DFT results

IrMn [No. 123] by DFT (PBEsol) -> density of states within about 0.4 eV of the Fermi energy 0.984 states/eV per atom, highest spin moment of any atom 2.014 Bohr magnetons